As measured, unstrained CaO (NaCl type, Fm-3m) has a smallest direct gap of 6.88 eV (single crystal, 2 K, direct gap at X point).
Q: What does DFT-LDA give for lime (calcium oxide) (-1.2% strain applied along the [110] axis)?
A: The theoretical direct gap E_g,dir is 3.812 eV.

Q: What does vdW-DF-cx give for Mn2IrO4 [P2/m] (remark: doubtful: it includes the strain energy of another functional's geometry)?
A: The formation energy is -1.11 eV atom⁻¹.